DFT results

Task: estimate the r²SCAN+rVV10 result for a (031) slab of Sn2GeO6 [Pbcn].
Answer: surface energy per unit area 1.80 J m-2